Simulation summary

Task: estimate the r²SCAN result for Ga substituting for Si (next to 6 Co, 1 Mo and 6 Si) in MoCo3Si4 (R3) (1 in 16).
Answer: substitution energy E<sub>sub</sub> 0.6 eV